{"formula": "TiSn3Te4S4", "sg": "P2/m", "xc": "DFT (LDA)", "remark": "doubtful: it includes the strain energy of another functional's geometry", "energy of mixing from TiSn3S8 and TiSn3Te8 in the P2/m structure [meV/atom]": 26.61}